| Formula | Space group | System | Functional | Remark | Result |
|---|---|---|---|---|---|
| reaction of H₃O⁺(aq) with the InP model cluster In(OH)₂(H₂O)-PH₂ that hydrolyzes the In–P bond | - | no further explicit waters, etchant at 1 mol/L, hydrolysis | DLPNO-CCSD(T)/CBS//B3LYP-D4 plus ωB97M-V/SMD solvation | this method missed its lab check; the metal has fewer neighbors than in many solids, so may react far more easily than its film; the metal may hold too few waters; with so few waters the barrier may be far off; ωB97M-V's barriers on metals are below measured ones | Gibbs free energy barrier at 25 °C (largest rise from the reactants or any preceding minimum) 117.5 kJ/mol; log10 of the per-bond transition state theory rate in s⁻¹ at 25 °C in 1 M etchant -7.8 |
| TaC | Fm-3m | free-standing 0.61 nm diameter [111] nanowire, 20 atoms per repeat, as Ta10C10 | r²SCAN | magnetic here, unlike the bulk, perhaps spuriously | maximum magnetic moment per atomic site 0.31 μ_B; min. on-site moment μ_min (negative if antiparallel to μ_max) -0.01 μ_B; net magnetic moment per 20-atom cell (sum of atomic moments) 1.82 μ_B |
| clean Au(111) single-crystal surface | - | ordered monolayer of the phosphonic acid C11H26NO3P (R-PO(OH)2 → RPO3H* + ½ H2, R = 11-aminoundecyl), coverage 4.58 molecules nm⁻², 1 per surface cell | rev-vdW-DF2 | this kind of calculation missed its lab check; such changes were mostly too negative; without the herringbone reconstruction | change in work function after coating (Δφ) -1.14 eV |
| ordered Hf₀.₅Zr₀.₅O₂ | Pc, monoclinic | Ti dopant on a Hf site, net magnetization 1 μB (q = +1), 0 μB (q = 0) | HSE | the same atoms are lower as another defect; the host also self-traps holes; such energies were too low in their lab check | vertical valence-band-to-defect transition energy, initial charge +1 2.06 eV |
| hydroxylated m-HfO₂(1̄11) surface bearing 2.3 terminal and 2.3 bridging OH plus 2.3 H₂O per nm² | - | reaction O-H* + InMe3 → O-InMe2* + CH4 (first ligand exchange), surface cell area 1.31 nm² | transition-state theory on RPBE//r2SCAN+rVV10 | r2SCAN+rVV10 missed its lab check on barriers | log10 of the rate in s⁻¹ per unoccupied site for gas-phase reactant at 1 Torr crossing the barrier at 100 °C -11.4; log10 of the rate in s⁻¹ per unoccupied site for gas-phase reactant at 1 Torr crossing the barrier at 200 °C -9.1; log10 of the rate in s⁻¹ per unoccupied site for gas-phase reactant at 1 Torr crossing the barrier at 300 °C -7.6; log10 of the rate in s⁻¹ per unoccupied site for gas-phase reactant at 1 Torr crossing the barrier at 400 °C -6.5 |
| adsorbed palladium cluster of 3 atoms on single-layer MoSe₂ | - | prior to any reaction with the substrate | rev-vdW-DF2 | the same calculation in r2SCAN+rVV10 missed its lab check | E_upright/heaped − E_flat 1.24 eV |
| ZnSe (space group F-43m) doped with 6.9×10²⁰ cm⁻³ As occupying 3.12% of the Se sublattice | - | periodic dopants in charge state q = 0, undoped lattice parameters from r2SCAN, w/o SOC | LAK on r2SCAN geometries | not checked against measurements | E_VBM − E_F (pristine host, rigid bands, equal hole concentration) 0.141 eV; D(E_F) for rigid bands of the pure host at matched hole density 7.4e+21 per eV per cm³ |
| the gas-phase insertion SiCl(CH3)3 + GeH2 → CH3GeH2SiCl(CH3)CH3 | - | - | ωB97X-D3(BJ) | - | Si···C separation in the product after cleavage of this bond 3.54 Å; product Mayer bond order for the broken silicon–carbon bond 0.00; length of the newly formed Si–Ge bond in the product 2.36 Å; Si-Ge Mayer BO (bond formed, product) 0.94; length of the newly formed Ge–C bond in the product 1.95 Å; Ge-C Mayer BO (bond formed, product) 1.07 |
| a-InGaO (In:Ga = 1:1) | - | O atom (neighbours In at 2.04 Å (which has 5 O), In at 2.05 Å (6 O), In at 2.16 Å (5 O)), quenched, defect-free, sample ID 6, 1 eV broadening applied, energy calibrant: measured ZnO peak | r2SCAN with a full core hole | such values missed their lab check; a learned potential made the glass | E_peak (O K-edge XAS, peak 5 of 5) 547.1 eV |
| Si(111) with adsorbed H covering the rest of the surface | - | band of the Si-Si stretch of SiH3 bonded to Si (mixed with the motion of the slab's own bonds; 2 modes per cell) at the reacting site after the step Si2H6(g) → SiH3* + SiH3* (at two neighbouring top atoms (bare Si and bare Si)), 1.2 nm² supercell | GGA-PBEsol | the product may have lower forms | intensity-weighted average harmonic wavenumber 445 cm-1 |
| a-GaZnO (Ga:Zn = 1:5) | - | Zn atom (bonded to 4 O at 1.94 to 2.04 Å), quenched structure 5, no defects | r²SCAN | such values missed their lab check; a learned potential made the glass | electric quadrupole interaction constant C_Q(⁶⁷Zn) 20.6 MHz; quadrupolar asymmetry 0.19 |
| a-InGaO (In:Ga = 1:5) | - | Ga atom (with a share of the trapped electrons; neighbours O at 1.95, 1.97 and 2.00 Å; H at 1.77 Å; nearest metal Ga at 2.52 Å; 1.34 Å from the defect) at an O vacancy holding one H (charge -1; as H on metal; the missing O was bonded to 1 In and 2 Ga; nearest metals Ga at 1.3 Å, Ga at 2.0 Å, In at 2.2 Å, Ga at 3.5 Å and Ga at 3.6 Å) | r²SCAN | such values missed their lab check; a learned potential made the glass; metals trap two of the electrons, and in HSE06 such forms are almost never as stable as charge +1 | ⁷¹Ga C_Q 17.5 MHz; quadrupolar asymmetry 0.75 |
| the aqueous cleavage of the Zr-O bond of Zr(OH)3-OZr(OH)3 (a cluster model of ZrO2) by OH⁻ | - | 1 further explicit water, etchant at 1 mol/L, hydrolysis | r2SCAN-D4/SMD//B3LYP-D4 | this method missed its lab check; includes the metal's uptake of water; the metal may hold too few waters; with so few waters the separated reactants lie too high, so the etchant seems too reactive; forms with a further bridge, which can be much lower, were left out | Gibbs energy change ΔG for forming the prereaction complex from the separated reactants at 25 °C -93.3 kJ/mol; transition-state Gibbs energy with respect to the separated reactants (Zr–O scission, 25 °C) -41.3 kJ/mol; free energy of the product complex with respect to the isolated reactants at 25 °C -43.7 kJ/mol |
| uncovered (111) face of rhodium | - | Cu atom (in C5H7CuO2; bonded to 2 O, and to 3 Rh of the surface) of the adsorbed product of the step Cu(acac)2 → Cu(acac)* + acac*, areal coverage of 1.01 per square nanometer | RPBE ΔSCF on r2SCAN+rVV10 geometries | not checked against measurements; the product may have lower forms; less sure for a transition metal in a compound | core-level Cu 2p3/2 binding-energy shift (relative to Cu bonded to 2 O and 2 C in gaseous Cu(hfac)(vtms), after adding the adsorbate-free surface's work function) -3.01 eV |
| gas-phase dissociative electron attachment e⁻ + SnH3(NHtBu) → SnH3⁻ + NHtBu | - | - | CCSD(T)//ωB97X-D3(BJ) | not checked against measurements | thermochemical threshold at 0 K 1.07 eV |
| cation-codoped polar orthorhombic Hf₀.₅Zr₀.₅O₂ containing Y (12.5% of cation sites) and W (6.25% of cation sites) | - | no applied stress, Hf₁₃Zr₁₃Y₄W₂O₆₄ quasirandom supercell (one configuration), homogeneous reversal via polar-spacer layer interchange | r²SCAN | the same calculation in r2SCAN+rVV10 missed its lab check; real films switch at far lower fields | E_c,int from the path's maximum slope, forward direction 10.1 MV/cm; ideal coercive field from the steepest point of the switching energy profile, backward 6.6 MV/cm |
| TaBr₅ on the Si-terminated (101̄2) surface of TaSi₂ precovered with 6.5 I/nm² | - | 1.53 nm² surface supercell | r2SCAN+rVV10//rev-vdW-DF2 | the same calculation in rev-vdW-DF2 missed its lab check on clean surfaces; the surface itself rearranges; an adsorbed state may be short-lived; the search may have missed a lower arrangement of the layer | adsorption energy, with more negative values meaning stronger binding -0.73 eV |
| cubic Cu (copper) | Fm3̄m, cubic | freestanding (111) thin film (t = 0.62 nm), 3 atomic planes, ordered array of 9 O adatoms per nm² on the upper surface, at 300 K, current flow in the [12̄1] direction | PBEsol on rescaled r2SCAN geometries | not checked against measurements; functionals differ widely on its moments | width-normalised ballistic conductance for a chemical potential shift of +0.1 eV 5.43 G₀/nm |
| amorphous multicomponent oxide with In, Ga and Zn cations in a mole ratio of 1:1:2 | - | O atom (bonded to 2 In and 2 Zn; 2.94 Å from the defect) at an O vacancy holding two H (charge 0; as two H on metals; the missing O was bonded to 2 In and 2 Zn; nearest metals Zn at 1.8 Å, In at 2.2 Å, In at 2.4 Å, Zn at 2.6 Å and Ga at 3.3 Å) | HSE06 on r2SCAN geometries | such values missed their lab check; a learned potential made the glass | ¹⁷O NMR quadrupolar coupling parameter C_Q 2.96 MHz |
| amorphous SiO2 with 4.1 OH per nm² | - | gain peak (mostly the O-H stretch of hydrogen-bonded OH bonded to Hf and Si) in the infrared difference spectrum (after less before, reacting groups only, field normal to the surface, 20 cm-1 line width) of the step O-H* + (O)2Hf(NEtMe)2* → (O)3Hf(NEtMe)* + HNEtMe (earlier: Hf(NEtMe)4 binds at O-H and loses NEtMe as HNEtMe, then the grafted group loses NEtMe as HNEtMe to another O-H), 1.5 nm² cell | r2SCAN+rVV10 | not checked against measurements; one small patch, and a learned potential made the glass; the product may have lower forms | IR band strength gained per cell, quoted for a single line with the same peak height 5.8 km/mol |
| Si-Si bond of Si(OH)₂-Si on an edge of an H-terminated ten-atom silicon cluster (a (100) surface model), oxidized by H₂O₂ in the presence of HCl in water | - | 3 additional explicit water molecules, 1 M preassociated etchant, stepwise oxidation | B3LYP-D4/C-PCM | this method missed its lab check | ΔG(lower → upper point) at T = 25 °C using the barrier-determining pair from ωB97M-V 78.5 kJ/mol |
| the aqueous cleavage of the Si-O bond of Si(OH)F2-OSi(OH)3 (a cluster model of SiO2) by OH⁻ with N(CH3)4⁺ | - | 3 further explicit waters, etchant at 1 mol/L, its parts already together, associative path | ωB97M-V/C-PCM//B3LYP-D4 | this method missed its lab check | Gibbs free energy barrier at 25 °C (largest rise from the reactants or any preceding minimum) 69.6 kJ/mol; log10 of the reaction rate per bond in 1/s from the Eyring equation at 25 °C with the preassociated etchant complex at 1 M 0.6 |
| amorphous multicomponent oxide with In, Ga and Zn cations in a mole ratio of 1:4:1 | - | O atom (bonded to 2 Ga and 1 Zn at 1.83 to 1.90 Å), quenched structure 6, no defects | r²SCAN | such values missed their lab check; a learned potential made the glass | ¹⁷O NMR quadrupolar coupling parameter C_Q 5.02 MHz; quadrupolar asymmetry 0.61 |
| clean Ta-terminated θ-TaN(0001) | - | ordered monolayer of the phosphonic acid C6H7O3P (R-PO(OH)2 → RPO3H* + ½ H2, R = phenyl), coverage 3.36 molecules nm⁻², 1 per surface cell | r2SCAN+rVV10 on rev-vdW-DF2 geometries | not checked against measurements | bare-substrate work function 5.24 eV |
| a P vacancy with added H near the interface of Al2O3 on In-terminated InP(001) | - | 2.0 Å into the InP from interface 1, the upper cation-terminated (001) face of InP against Al2O3 | HISS | one site in one model; includes a wider rearrangement of the stack; not checked against measurements | binding energy E_b referenced to an isolated H atom, positive for a bound state, with the defect charge unchanged at +1 1.28 eV; binding energy E_b referenced to an isolated H atom, positive for a bound state, with the defect charge unchanged at 0 2.55 eV; E_b vs. free H atom (E_F = E_c of InP, > 0 if bound) 2.39 eV |
| non-crystalline Al₃O₃N | - | reaction Al-O + HCl → Al-Cl + H-O of one molecule with one Al-O bond, one typical site, r(Al–O) = 1.76 Å, CN of attacked Al = 2 O + 2 N, CN of leaving O = 3 Al, θ(Al–O–Al) = 93°, 137° from the reacting bond | transition-state theory on r2SCAN+rVV10 | not checked against measurements; a learned potential made the glass; other bonds change too; the attacked bond doesn't fully break; no tunnelling or back reaction | log10 prefactor (s⁻¹, incl. ZPE term, 25 °C) 13.7; log10 prefactor (s⁻¹, incl. ZPE term, 400 °C) 13.3; log10 prefactor (s⁻¹, incl. ZPE term, 900 °C) 13.2 |
| first saddle point on the aqueous acid-hydrolysis path with H₃O⁺ for In-P bond cleavage in the InP model cluster In(OH)₂(H₂O)-PH₂ | - | 6 further explicit waters, etchant at 1 mol/L, hydrolysis; at this point: H transfer | B3LYP-D4/C-PCM | - | In(central)–P(leaving) bond length 2.530 Å; absolute value of the imaginary frequency 1118 cm-1 |
| diamond-cubic Ge | Fd-3m | Bi on Ge's site next to S on Ge's site, at the measured lattice, charge -1, atom: Ge with 1 S at 2.27 Å and 3 Ge at 2.42 to 2.49 Å, 2.3 Å from the defect | r2SCAN ΔSCF | such values missed their lab check; one k-point can split like atoms by about 0.3 eV | Ge 2p BE shift vs. pristine crystal 0.16 eV; Ge 2p initial-state CLS vs. defect-free bulk 0.14 eV; final-state contribution to the Ge 2p core-level shift relative to the perfect crystal 0.02 eV |
| the reaction MoI4* + SiI3* → MoI3* + SiI4* on Si-terminated Mo5Si3(110) | - | - | harmonic transition-state theory on RPBE//rev-vdW-DF2 | close to its periodic image, so may depend on the cell's size; the saddle is only one stage's, and another may be higher; a much lower path may exist; DFT didn't follow the whole path | log10 of the forward rate constant in s⁻¹ at 200 °C, per site at unit coverages -2.6; log10 of the forward rate constant in s⁻¹ at 300 °C, per site at unit coverages 0.1; log10 of the forward rate constant in s⁻¹ at 400 °C, per site at unit coverages 2.1 |
| H-covered diamond(111) | - | neutral S atom on C's site, 0.88 nm² cell | r2SCAN+rVV10 | a carrier lies partly on the slab's underside; includes a rearrangement of the surface | mean S–host bond distance with S in the 2nd atomic layer 1.77 Å |
| gas-phase reaction ReCl₅ + H₂O₂ → Re(OOH)Cl₄ + HCl | - | - | transition-state theory with Eckart tunneling on ωB97M-V//ωB97X-D3(BJ) | this method missed its lab check on rates; strong spin-orbit coupling is left out | log10 of the per-collision reaction probability at 100 °C in the high-pressure limit -7.1; log10 of the per-collision reaction probability at 200 °C in the high-pressure limit -6.7; log10 of the per-collision reaction probability at 300 °C in the high-pressure limit -6.3; log10 of the per-collision reaction probability at 400 °C in the high-pressure limit -6.1 |
| hexagonal SiC (silicon carbide) | P6₃mc, hexagonal | P_C at the C core of the basal-plane 90° Shockley partial dislocation, 4H polytype, Burgers vector 1/3⟨1-100⟩, line along ⟨11-20⟩, glide plane (0001), core structure: glide set, with the single-period reconstruction, one defect per 12.3 Å of line | r²SCAN | not checked against measurements | ε(+1/-1) − E_VBM,bulk at the core 1.76 eV |